Calculated properties

[PBEsol] Ca2Al3 (Fdd2): bulk modulus K = 47 GPa
[PET-OMat-S (machine-learned potential)] Ca2Rh3Cu (R-3m): bulk modulus K = 107 GPa
[PBEsol] hexagonal CaCu₂Au₃ (P6/mmm): bulk modulus K = 117 GPa
[EAM (force field)] cubic Pd₇Co (Fm3̄m): bulk modulus K = 202 GPa
[PET-OMat-S (machine-learned potential)] orthorhombic Zr₂Co₂Au (Immm): bulk modulus K = 148 GPa
[PBEsol] hexagonal FeGa (P6/mmm): bulk modulus K = 141 GPa
[PET-OMAD-S (machine-learned potential)] rhombohedral Zn₂InGa₃O₈ (R3̄m): bulk modulus K = 169 GPa
[r2SCAN] monoclinic KNaLi₂Be₄Sb₄ (C2/m): bulk modulus K = 36 GPa
[PBEsol] cubic LiScNiSi (F4̄3m): bulk modulus K = 120 GPa
[HSE06] orthorhombic Ti₂CoPtNi₂Zn₂ (C222): bulk modulus K = 187 GPa
[HSE06] tetragonal Pd₂AuAl₃ (P4/mmm): bulk modulus K = 156 GPa
[HSE06] TaNb5In2 (I4/mmm): bulk modulus K = 155 GPa